With r2SCAN+rVV10, we obtain for InGeTe3 (P21/m) a volume per atom of 30.9 A^3/atom.